Compound  Space group  Theory  Remark  Formation enthalpy [eV atom⁻¹]
murdochite-type Ni₆MnO₈  Fm3̄m  LDA  not the ground state; doubtful: it includes the strain energy of another functional's geometry  -0.85
CuAlC₂O₆  R3̄  revPBE  doubtful: it includes the strain energy of another functional's geometry  -1.49
Sr₂ZrSnO₆  P4/mmm  r2SCAN  doubtful: it includes the strain energy of another functional's geometry  -3.05
GeCO₄  C2  SevenNet-l3i5 (machine-learned potential)  -  -1.30
TlCuTiN₂  P4̄m2  PBE  doubtful: it includes the strain energy of another functional's geometry  -0.29
Ge₃SiO₈  C2/m  r2SCAN  -  -2.11
La₂PtAlSi₂  Imm2  PBE  -  -0.91
YCN  C2/m  PBEsol  -  -0.59
VPdGe  P4/nmm  r2SCAN  -  -0.28
sodium antimonate  P4/mbm  PBEsol  -  -1.54
Si₄C₃Ge  Amm2  r2SCAN  -  0.16
Ga₂Al₂N₃Sb  P3m1  PBE  -  -0.64
MoHfP₂  P3̄m1  PBE  -  -0.85
HfZr₂TiO₈  P4̄m2  PBEsol  doubtful: it includes the strain energy of another functional's geometry  -3.35
InB₅P₆  Amm2  PBE+D3(BJ)  -  0.29
zinc germanium nitride  P6̄m2  rVV10  -  0.63
Hf4Ta2CN5  P-3m1  r2SCAN  -  -1.56
Li₂TaVO₆  R3̄  LDA  doubtful: it includes the strain energy of another functional's geometry  -2.79
Y₂PtSnO₆  R3̄  PBEsol  -  -2.14
CsRbYTlCl₆  F4̄3m  PET-MAD-S 1.6 (machine-learned potential)  -  -2.23
Al₂PAs  F4̄3m  PBEsol  -  -0.50
Pd₄GeSn  P6̄m2  PBE+rVV10L  doubtful: it includes the strain energy of another functional's geometry  -0.45
Ga2AlN2Sb  P3m1  r2SCAN+rVV10  -  -0.54
InGaAlSb₃  Cm  SCAN  doubtful: it includes the strain energy of another functional's geometry  -0.19
AuAlTe₂  R3̄m  PET-OMAD-S (machine-learned potential)  -  -0.14
InLi₃H₈N₄  I4̄  WC  doubtful: it includes the strain energy of another functional's geometry  -0.37
SbCrNbO₆  P321  PBE+U  -  -2.33
TiWSi₄  Amm2  PET-OMat-S (machine-learned potential)  -  -0.25
GaSc₂N₃  P3̄m1  MACE-MPA-0+D3(BJ) (machine-learned potential)  -  -1.48
Ti3AlO6  R3  SevenNet-l3i5 (machine-learned potential)  -  -2.89
Y₂Ni₂O₅  Pbam  PBE+U  -  -2.58
HfZr₂SiO₈  Pm  PBEsol  -  -3.19